Calculated properties

compound & symmetry & functional & remark & excess enthalpy over a mechanical mixture of P4/mmm Ti2NbPd and P4/mmm Ti2NbNi [meV per atom] \\
\hline
Ti6Nb3Ni2Pd & Cmmm & DFT (LDA) & doubtful: it includes the strain energy of another functional's geometry & 7.181 \\
Ti6Nb3NiPd2 & Cmmm & WC & doubtful: it includes the strain energy of another functional's geometry & 7.247 \\